Computed values

La<sub>2</sub>SbTe (#123), 121Sb Mössbauer effect by r2SCAN+rVV10 → isomer shift against InSb (Sb) 1.14 mm/s, quadrupole coupling (Sb) -0.50 mm/s, field gradient Vzz (Sb) 1.14 ×10²¹ V/m², field gradient's asymmetry (Sb) 0.00
Y<sub>4</sub>SbP<sub>2</sub> (#63), 121Sb Mössbauer effect by r2SCAN+rVV10 → isomer shift against InSb (Sb) 1.56 mm/s, quadrupole coupling (Sb) 5.18 mm/s, field gradient Vzz (Sb) -11.8 ×10²¹ V/m², field gradient's asymmetry (Sb) 0.80